compound; space group; method; twice the first moment of the Eliashberg function α²F(ω) in r2SCAN [meV²]; ω_log (r2SCAN) [meV]
DyMgSn; I4/mmm; r²SCAN; 56; 13.8